Q: What does LDA give for RbIn3C5 in Amm2 (remark: doubtful: it includes the strain energy of another functional's geometry)?
A: The E_f is 0.90 eV/atom.

Task: estimate the LDA result for Ti2Pt2SSe7 in P3m1 (remark: doubtful: it includes the strain energy of another functional's geometry).
Answer: E_f -0.77 eV/atom